First-principles data

WSSe bilayer, AbA AbA stacked, layers Se-W-S (lower) and S-W-Se (upper) counted from the bottom, at -4% biaxial strain, sites lettered from the bottom, anions in capitals
functional: DFT (LDA)
remark: not checked against measurements
energy relative to AbA BcB stacking: 59.78 meV per unit cell
interlayer spacing between the facing atomic planes: 3.667 Å